Calculated properties

## rhombohedral HgAsSe2 (R-3m)
DFT-PBEsol results
lowest optical phonon at the zone centre (negative if imaginary): 72.45 cm⁻¹